third transition state in the aqueous cleavage of the Si-Si bond of SiH(OH)-SiH2 in the ring SiH(OH)(SiH2)4 (a cluster model of amorphous silicon) by HF2⁻, 3 further explicit waters, etchant at 1 mol/L, associative path; at this point: 2 H transfers | ωB97M-V/SMD//B3LYP-D4 | q_IAO(central Si): 1.28 e | IAO charge on the leaving Si: -0.17 e
third transition state in the aqueous cleavage of the Si-Si bond of SiH2(SiH3)-SiH3 (a cluster model of silicon) by HF2⁻, 3 further explicit waters, etchant at 1 mol/L, associative path; at this point: Si-F forms and H transfer | ωB97M-V/SMD//B3LYP-D4 | q_IAO(central Si): 0.91 e | IAO charge on the leaving Si: -0.28 e | forming-bond Si–F Wiberg index: 0.14
third intermediate in the aqueous cleavage of the Si-Ge bond of SiF3-GeH3 (a cluster model of SiGe) by HF2⁻, 3 further explicit waters, etchant at 1 mol/L, associative path; at this point: with the bond broken and a new group on the center | ωB97M-V/SMD//B3LYP-D4 | q_IAO(central Si): 2.10 e | IAO charge on the leaving Ge: -0.31 e
second intermediate in the aqueous cleavage of the Si-Si bond of Si(GeH3)2(OH)-SiH3 (a cluster model of SiGe) by F⁻, 3 further explicit waters, etchant at 1 mol/L, associative path; at this point: with the bond broken and a new group on the center | ωB97M-V/SMD//B3LYP-D4 | q_IAO(central Si): 1.16 e | IAO charge on the leaving Si: -0.24 e | Wiberg bond order of the new Si–F bond: 0.59
second intermediate species formed when an aqueous HF2⁻ ion breaks the silicon–tin bond of the SiGeSn model compound Si(OH)3-SnH3, 3 further explicit waters, etchant at 1 mol/L, associative path; at this point: with the bond broken and a new group on the center | ωB97M-V/SMD//B3LYP-D4 | q_IAO(central Si): 2.00 e | IAO charge on the leaving Sn: -0.15 e | Wiberg bond order of the new Si–F bond: 0.61
second intermediate in the aqueous cleavage of the Si-Si bond of SiF-Si at a corner of a ten-atom cage cut from silicon and capped with H, as on a (111) face (a cluster model of silicon) by OH⁻, 3 further explicit waters, etchant at 1 mol/L, associative path; at this point: with the bond broken and a new group on the center | ωB97M-V/SMD//B3LYP-D4 | q_IAO(central Si): 1.11 e | IAO charge on the leaving Si: -0.28 e | Wiberg bond order of the new Si–O bond: 0.79
second intermediate in the aqueous cleavage of the Si-Si bond of SiF-Si under the dimer of a nine-atom cage cut from Si(100) and capped with H (a cluster model of silicon) by OH⁻, 3 further explicit waters, etchant at 1 mol/L, associative path; at this point: with the bond broken and a new group on the center | ωB97M-V/SMD//B3LYP-D4 | q_IAO(central Si): 1.15 e | IAO charge on the leaving Si: -0.34 e | Wiberg bond order of the new Si–O bond: 0.81
second transition state in the aqueous cleavage of the Si-H bond of Si(SiH3)3-H (a cluster model of silicon) by NH3, 3 further explicit waters, etchant at 1 mol/L, direct path with no adduct; at this point: H transfer | ωB97M-V/SMD//B3LYP-D4 | q_IAO(central Si): 0.33 e | IAO charge on the leaving H: -0.47 e
second intermediate in the aqueous cleavage of the Si-Si bond of Si(OSiH3)2(SiH3)-SiH3 (a cluster model of silicon under its native oxide) by F⁻, 3 further explicit waters, etchant at 1 mol/L, associative path; at this point: with the bond broken and a new group on the center | ωB97M-V/SMD//B3LYP-D4 | q_IAO(central Si): 1.56 e | IAO charge on the leaving Si: -0.27 e | Wiberg bond order of the new Si–F bond: 0.61
third transition state in the aqueous cleavage of the Si-Si bond of Si(OH)F2-SiH3 (a cluster model of silicon) by F⁻, 3 further explicit waters, etchant at 1 mol/L, associative path; at this point: 2 H transfers | ωB97M-V/SMD//B3LYP-D4 | q_IAO(central Si): 2.10 e | IAO charge on the leaving Si: -0.28 e
third transition state in the aqueous cleavage of the Si-Si bond of Si(SiH3)F2-SiH3 (a cluster model of silicon) by water (helped by HF), 3 further explicit waters, etchant at 1 mol/L, associative path; at this point: 4 H transfers | ωB97M-V/SMD//B3LYP-D4 | q_IAO(central Si): 1.60 e | IAO charge on the leaving Si: -0.08 e
the second transition state in the aqueous cleavage of the Si-Si bond of Si(OH)-Si under the dimer of a nine-atom cage cut from Si(100) and capped with H (a cluster model of silicon) by water, 3 further explicit waters, in pure water, direct path with no adduct; at this point: 2 H transfers | ωB97M-V/SMD//B3LYP-D4 | q_IAO(central Si): 1.12 e | IAO charge on the leaving Si: -0.13 e
third transition state in the aqueous cleavage of the Si-Si bond of SiH2F-SiH3 (a cluster model of silicon) by HF2⁻, 3 further explicit waters, etchant at 1 mol/L, associative path; at this point: Si-F forms and H transfer | ωB97M-V/SMD//B3LYP-D4 | q_IAO(central Si): 1.49 e | IAO charge on the leaving Si: -0.28 e | forming-bond Si–F Wiberg index: 0.13
second intermediate in the aqueous cleavage of the Si-H bond of Si(OSiH3)(SiH3)(OH)-H (a cluster model of silicon with oxygen) by OH⁻, 3 further explicit waters, etchant at 1 mol/L, associative path; at this point: with the bond broken and a new group on the center | ωB97M-V/SMD//B3LYP-D4 | q_IAO(central Si): 1.51 e | IAO charge on the leaving H: -0.53 e
sixth transition state in the aqueous cleavage of the Si-N bond of SiF3-NHSiH3 (a cluster model of silicon nitride) by NH2OH (by its O), 3 further explicit waters, etchant at 1 mol/L, associative path; at this point: Si-N breaks | ωB97M-V/SMD//B3LYP-D4 | q_IAO(central Si): 2.00 e | IAO charge on the leaving N: -1.03 e
third transition state in the aqueous cleavage of the Si-Si bond of Si(AsH2)(SiH3)(OH)-SiH3 (a cluster model of silicon with arsenic) by HF2⁻, 3 further explicit waters, etchant at 1 mol/L, associative path; at this point: 3 H transfers | ωB97M-V/SMD//B3LYP-D4 | q_IAO(central Si): 1.20 e | IAO charge on the leaving Si: -0.14 e
the second intermediate in the aqueous cleavage of the Si-Ge bond of SiH2(GeH3)-GeH3 (a cluster model of SiGe) by HO2⁻ (keeping its O-O bond), 3 further explicit waters, etchant at 1 mol/L, associative path; at this point: with the bond broken and a new group on the center | ωB97M-V/SMD//B3LYP-D4 | q_IAO(central Si): 0.85 e | IAO charge on the leaving Ge: -0.40 e | Wiberg bond order of the new Si–O bond: 0.68
intermediate in the aqueous cleavage of the Si-Si bond of SiH2(OH)-Si(GeH3)3 (a cluster model of SiGe) by water, 3 further explicit waters, in pure water, direct path with no adduct; at this point: with the bond broken and a new group on the center | ωB97M-V/SMD//B3LYP-D4 | q_IAO(central Si): 1.38 e | IAO charge on the leaving Si: -0.35 e
third transition state in the aqueous oxidation of the Si-Ge bond of Si(GeH3)(OH)2-GeH3 (a cluster model of SiGe) by H2O2 with F⁻, 3 further explicit waters, etchant at 1 mol/L, its parts already together, multistep oxidation; at this point: Ge-O forms, O-O breaks and 2 H transfers | ωB97M-V/SMD//B3LYP-D4 | q_IAO(central Si): 1.60 e | IAO charge on the leaving Ge: -0.35 e
second intermediate in the aqueous cleavage of the Si-C bond of Si(CH2SiH3)2(OH)-CH2SiH3 (a cluster model of SiC or SiCO) by HF, 3 further explicit waters, etchant at 1 mol/L, dissociative path; at this point: with the bond broken and nothing in its place | ωB97M-V/SMD//B3LYP-D4 | q_IAO(central Si): 1.62 e | IAO charge on the leaving C: -0.88 e
the third transition state in the aqueous cleavage of the Si-Si bond of Si(SiH3)(CH3)(OH)-SiH3 (a cluster model of silicon with carbon) by OH⁻, 3 further explicit waters, etchant at 1 mol/L, associative path; at this point: H transfer | ωB97M-V/SMD//B3LYP-D4 | q_IAO(central Si): 1.41 e | IAO charge on the leaving Si: -0.01 e
intermediate in the aqueous cleavage of the Si-Ge bond of Si(GeH3)3-GeH3 (a cluster model of SiGe) by water, 3 further explicit waters, in pure water, direct path with no adduct; at this point: with the bond broken and a new group on the center | ωB97M-V/SMD//B3LYP-D4 | q_IAO(central Si): 0.58 e | IAO charge on the leaving Ge: -0.34 e | Wiberg bond order of the new Si–O bond: 0.72
the second intermediate in the aqueous cleavage of the Si-Si bond of Si(OH)-Si under the dimer of a nine-atom cage cut from Si(100) and capped with H (a cluster model of silicon) by F⁻, 3 further explicit waters, etchant at 1 mol/L, associative path; at this point: with the bond broken and a new group on the center | ωB97M-V/SMD//B3LYP-D4 | q_IAO(central Si): 1.15 e | IAO charge on the leaving Si: -0.30 e | Wiberg bond order of the new Si–F bond: 0.62
the second transition state in the aqueous cleavage of the Si-Si bond of SiH2-SiH2 in the ring SiH2(SiH2)3 (a cluster model of amorphous silicon) by water, 3 further explicit waters, in pure water, direct path with no adduct; at this point: 2 H transfers | ωB97M-V/SMD//B3LYP-D4 | q_IAO(central Si): 0.85 e | IAO charge on the leaving Si: -0.32 e
second intermediate in the aqueous cleavage of the Si-Si bond of SiH2(OH)-SiH3 (a cluster model of silicon) by OH⁻, 3 further explicit waters, etchant at 1 mol/L, associative path; at this point: with the bond broken and a new group on the center | ωB97M-V/SMD//B3LYP-D4 | q_IAO(central Si): 1.36 e | IAO charge on the leaving Si: -0.26 e
the second intermediate in the aqueous cleavage of the Si-Si bond of SiH2-SiH2 in the ring SiH2(SiH2)4 (a cluster model of amorphous silicon) by HF2⁻, 3 further explicit waters, etchant at 1 mol/L, associative path; at this point: with the bond broken and a new group on the center | ωB97M-V/SMD//B3LYP-D4 | q_IAO(central Si): 0.89 e | IAO charge on the leaving Si: -0.34 e | Wiberg bond order of the new Si–F bond: 0.55
2nd intermediate of Si-Ge scission in SiGe wet etching (etchant NH3, water solvent, cluster model Si(GeH3)(OH)2-GeH3), 3 further explicit waters, etchant at 1 mol/L, associative path; at this point: with the bond broken and a new group on the center | ωB97M-V/SMD//B3LYP-D4 | q_IAO(central Si): 1.50 e | IAO charge on the leaving Ge: -0.39 e | Wiberg bond order of the new Si–N bond: 0.56
second intermediate in the aqueous cleavage of the Si-Si bond of Si(SiH3)2(OH)-SiH3 (a cluster model of silicon) by HF2⁻, 3 further explicit waters, etchant at 1 mol/L, associative path; at this point: with the bond broken and a new group on the center | ωB97M-V/SMD//B3LYP-D4 | q_IAO(central Si): 1.10 e | IAO charge on the leaving Si: -0.23 e | Wiberg bond order of the new Si–F bond: 0.57
fourth transition state in the aqueous cleavage of the Si-Ge bond of SiH2(GeH3)-GeH3 (a cluster model of SiGe) by F⁻, 3 further explicit waters, etchant at 1 mol/L, associative path; at this point: H transfer | ωB97M-V/SMD//B3LYP-D4 | q_IAO(central Si): 0.93 e | IAO charge on the leaving Ge: -0.12 e
second intermediate species formed when an aqueous HF2⁻ ion breaks the silicon–germanium bond of the SiGe model compound SiH2(OH)-GeH3, 3 further explicit waters, etchant at 1 mol/L, associative path; at this point: with the bond broken and a new group on the center | ωB97M-V/SMD//B3LYP-D4 | q_IAO(central Si): 1.44 e | IAO charge on the leaving Ge: -0.38 e | Wiberg bond order of the new Si–F bond: 0.60
third transition state in the aqueous cleavage of the Si-Si bond of SiH2-SiH2 in the ring SiH2(SiH2)3 (a cluster model of amorphous silicon) by HF, 3 further explicit waters, etchant at 1 mol/L, associative path; at this point: 2 H transfers | ωB97M-V/SMD//B3LYP-D4 | q_IAO(central Si): 0.90 e | IAO charge on the leaving Si: -0.29 e
the third transition state in the aqueous cleavage of the Si-Ge bond of Si(GeH3)(OH)2-GeH3 (a cluster model of SiGe) by water (helped by ethylenediamine), 3 further explicit waters, etchant at 1 mol/L, associative path; at this point: H transfer | ωB97M-V/SMD//B3LYP-D4 | q_IAO(central Si): 1.54 e | IAO charge on the leaving Ge: -0.09 e